transition-state theory on optB88-vdW//r2SCAN+rVV10 predicts that (1-ethyl-1,4-cyclohexadiene)(ethylbenzene)ruthenium adsorbed on a full inhibitor layer of butanal (bound by butanal → C4H7O* + ½ H2; 5.6 per nm²) on clean TiN(100) (1.78 nm² cell) (remark: not checked against measurements; its electronic state is in doubt; with estimated vibrations) has a log10 of the rate coefficient for molecular desorption in s⁻¹ at 150 °C of 10.2, a log10 of the rate coefficient for molecular desorption in s⁻¹ at 250 °C of 11.9 and a log10 of the rate coefficient for molecular desorption in s⁻¹ at 350 °C of 13.1.
transition-state theory on HSE06-D3(BJ)//r2SCAN+rVV10 predicts that H2 adsorbed on a full inhibitor layer of trimethoxy(phenyl)silane (bound by SiPh(OMe)3 + H* → SiC8H11O2* + CH4O; 2.1 per nm²) on amorphous SiO2 with 4.1 OH per nm² (1.45 nm² cell) (remark: r2SCAN+rVV10 missed its lab check on layers' densities and losses; one patch of a glass that a learned potential made; the slab has a lower form) has a log10 of the rate coefficient for molecular desorption in s⁻¹ at 150 °C of 12.3, a log10 of the rate coefficient for molecular desorption in s⁻¹ at 250 °C of 12.3, a log10 of the rate coefficient for molecular desorption in s⁻¹ at 350 °C of 12.2 and a log10 of the rate coefficient for molecular desorption in s⁻¹ at 450 °C of 12.1.
transition-state theory on rev-vdW-DF2//r2SCAN+rVV10 gives tetrakis(dimethylamido)molybdenum adsorbed on a full inhibitor layer of aniline (bound by aniline + OH* → C6H6N* + H2O; 4.5 per nm²), less one molecule per cell, on a-Al2O3 with a surface OH coverage of 7.2 per nm² (1.11 nm² cell) (remark: not checked against measurements; one patch of a glass that a learned potential made; the slab has a lower form; with estimated vibrations) a log10 of the rate coefficient for molecular desorption in s⁻¹ at 150 °C of 12.7.
transition-state theory on r2SCAN+rVV10 gives (cyclopentadienyl)trimethoxohafnium adsorbed on a full inhibitor layer of acetic acid (bound by AcOH → C2H3O2* + ½ H2; 7.4 per nm²) on clean W(110) surface (1.48 nm² cell) (remark: not checked against measurements; with estimated vibrations) a log10 of the rate coefficient for molecular desorption in s⁻¹ at 150 °C of 12.7.
transition-state theory on optB88-vdW//r2SCAN+rVV10 predicts that tetrakis(dimethylamido)hafnium adsorbed on a full inhibitor layer of trichloro(propyl)silane (bound by Si(nPr)Cl3 → SiC3H7Cl2* + Cl*; 2.0 per nm²) on clean Cu(111) surface (1.48 nm² cell) (remark: not checked against measurements; with estimated vibrations) has a log10 of the rate coefficient for molecular desorption in s⁻¹ at 150 °C of 9.4, a log10 of the rate coefficient for molecular desorption in s⁻¹ at 250 °C of 11.2 and a log10 of the rate coefficient for molecular desorption in s⁻¹ at 350 °C of 12.5.
transition-state theory on optB88-vdW//r2SCAN+rVV10 gives H2 adsorbed on β-Si3N4(0001) with 6.0 OH and 6.0 NH per nm², carrying the product of O-H* + MoO2(acac)2 → O-MoO2(acac)* + Hacac (1.50 nm² cell) (remark: not checked against measurements; the slab has a lower form) a log10 of the rate coefficient for molecular desorption in s⁻¹ at 150 °C of 12.7, a log10 of the rate coefficient for molecular desorption in s⁻¹ at 250 °C of 12.6, a log10 of the rate coefficient for molecular desorption in s⁻¹ at 350 °C of 12.5 and a log10 of the rate coefficient for molecular desorption in s⁻¹ at 450 °C of 12.4.
transition-state theory on optB88-vdW//r2SCAN+rVV10 predicts that tetrakis(dimethylamido)hafnium adsorbed on a full inhibitor layer of butylphosphonic acid (bound by BuPO3H2 → PC4H10O3* + ½ H2; 5.7 per nm²), less one molecule per cell, on clean Ru(0001) surface (1.57 nm² cell) (remark: not checked against measurements; the reference layer relaxed to a lower form; with estimated vibrations) has a log10 of the rate coefficient for molecular desorption in s⁻¹ at 150 °C of 10.2, a log10 of the rate coefficient for molecular desorption in s⁻¹ at 250 °C of 12.0 and a log10 of the rate coefficient for molecular desorption in s⁻¹ at 350 °C of 13.1.
transition-state theory on HSE06-D3(BJ)//r2SCAN+rVV10 gives (dimethylamino)trimethylsilane adsorbed on silicon (100) surface, 2×1 dimer reconstruction, with one hydrogen atom on each dimer atom (1.18 nm² cell) (remark: not checked against measurements) a log10 of the rate coefficient for molecular desorption in s⁻¹ at 150 °C of 11.6 and a log10 of the rate coefficient for molecular desorption in s⁻¹ at 250 °C of 12.6.
transition-state theory on ωB97M-V//r2SCAN+rVV10 gives GeH4 adsorbed on H-covered Si0.5Ge0.5(100)-(2×1) in which both atoms of every dimer carry one H each (1.22 nm² cell) (remark: not checked against measurements; one random arrangement of the alloy) a log10 of the rate coefficient for molecular desorption in s⁻¹ at 150 °C of 11.9, a log10 of the rate coefficient for molecular desorption in s⁻¹ at 250 °C of 12.3, a log10 of the rate coefficient for molecular desorption in s⁻¹ at 350 °C of 12.6 and a log10 of the rate coefficient for molecular desorption in s⁻¹ at 450 °C of 12.7.
transition-state theory on ωB97M-V//r2SCAN+rVV10 predicts that tricarbonyl(trimethylenemethane)ruthenium adsorbed on a full inhibitor layer of acetylacetone (enol) (bound by Hacac + OH* → C5H7O2* + H2O; 3.3 per nm²) on a-HfO2 with a surface OH coverage of 6.7 per nm² (1.19 nm² cell) (remark: not checked against measurements; one patch of a glass that a learned potential made; with estimated vibrations) has a log10 of the rate coefficient for molecular desorption in s⁻¹ at 150 °C of 11.6 and a log10 of the rate coefficient for molecular desorption in s⁻¹ at 250 °C of 12.7.
transition-state theory on optB88-vdW//r2SCAN+rVV10 gives Mo(CO)6 adsorbed on a full inhibitor layer of methanethiol (bound by MeSH → CH3S* + ½ H2; 7.8 per nm²) on clean Mo(110) surface (1.54 nm² cell) (remark: not checked against measurements; with estimated vibrations) a log10 of the rate coefficient for molecular desorption in s⁻¹ at 150 °C of 11.2, a log10 of the rate coefficient for molecular desorption in s⁻¹ at 250 °C of 12.2 and a log10 of the rate coefficient for molecular desorption in s⁻¹ at 350 °C of 12.9.
transition-state theory on ωB97M-V//r2SCAN+rVV10 gives tetrakis(dimethylamido)hafnium adsorbed on a full inhibitor layer of acetylacetone (enol) (bound by Hacac + OH* → C5H7O2* + H2O; 3.0 per nm²) on hydroxylated monoclinic ZrO2(-111), with 4.5 bridging OH per nm² (1.33 nm² cell) (remark: not checked against measurements; with estimated vibrations) a log10 of the rate coefficient for molecular desorption in s⁻¹ at 150 °C of 12.2.